Simulation summary

rhombohedral Co2NiCu(11-20) surface (R3m) (3.7 Å film) was studied in PBEsol, where its avg. NN distance rNN equals 2.329 Å, its film thickness measured between the outermost atomic centers equals 2.436 Å and its minimum interatomic distance equals 2.218 Å.

Within r2SCAN, a neutral Co vacancy (VCo) in tetragonal ScIrCoB2 (I-4m2) (25-atom cell) is found to have a mean outward relaxation of the nearest neighbours around the defect of 0.184 Å and a maximum atomic displacement in the host lattice of 0.184 Å.

Within LDA, cubic Y6PbGeC2 (Fm-3m) is found to have a density of states N(E) averaged over approximately EF ± 0.4 eV of 0.447 states/eV per atom.

Within PET-OMat-S (machine-learned potential), Mo replacing Al (MoAl) (site 3 of 3) in hexagonal WAl5 (P6322) (1 in 30) is found to have an energy of substitution of 0.6 eV.

Within HSE06, the (110) surface of Ru2RhAl3 (P4/mmm) (4.2 Å film) (remark: doubtful: it includes the strain energy of another functional's geometry) is found to have a surface energy of 2.6 J m-2.

Within r²SCAN+SOC, neutral interstitial In (In(i)) in monoclinic CuIn2Bi2 (C2/c) (30-atom cell) is found to have a density of states N(E) averaged over approximately EF ± 0.4 eV of 0.393 states/eV per atom.

Nb replacing Ta (NbTa) in rhombohedral Ba2LaTaO6 (R-3) (14.3% Nb) was studied in MN12-SX, where its theoretical maximum bandgap in the neighbourhood of the Fermi energy equals 5.221 eV and its theoretical highest occupied to lowest unoccupied eigenvalue gap equals 5.221 eV.

Within PET-OMat-S (machine-learned potential), tetragonal KTlTe2 (I4/mcm) is found to have an enthalpy of formation of -0.5 eV per atom.

Within r²SCAN+D3(BJ), monoclinic Sr2SeI2 (C2/m) is found to have a G_Hill of 9.52 GPa, a Hill Young's modulus EH of 24.24 GPa and a ν_VRH of 0.273.

Within HSE06, orthorhombic GaB2As2Sb(100) surface (Imm2) (7.1 Å film) (remark: doubtful: it includes the strain energy of another functional's geometry) is found to have a surface energy of 0.7 J m-2.

Within r²SCAN+D3(BJ), I substituting for Te (site 1 of 3) in Hf2TiTe6 (P-3m1) (1 in 24) is found to have a lattice parameter along the a axis of 3.908 Å, a mean distance between the dopant and its 3 nearest neighbours of 2.959 Å and a ΔV/V (per-atom volumes) of 0.497 %.

Within LDA, orthorhombic Nb2W2Mo(010) surface (Fmm2) (6.8 Å film) is found to have a theoretical band-gap energy of 0.0 eV.

When GaSb (F-43m) is measured, the work function is 4 eV (single crystal, (100) face, p-type). tetragonal GaSb(100) surface (I-4m2) (10.9 Å film) was studied in vdW-DF3-opt2, where its workfunction equals 4.7 eV.

Within r²SCAN0, a neutral N vacancy (VN) (4-fold site) in trigonal Al3NP2 (P3m1) (36-atom cell) is found to have a theoretical highest occupied to lowest unoccupied eigenvalue gap of 0.981 eV, a total spin magnetic moment of the cell of 1 Bohr magnetons and a largest atomic spin magnetic moment of 0.066 Bohr magnetons.

monoclinic Mg2CuF8 (C2/m) was studied in PBEsol (remark: doubtful), where its R(589 nm) equals 17.50 % and its k at 589 nm equals 1.000.

Within r²SCAN+SOC, Al substituting for Si (5-fold site) in Sr2Au4ZnSi3 (C222) (1 in 9) (remark: doubtful: it includes the strain energy of another functional's geometry) is found to have an energy of substitution of -0.4 eV.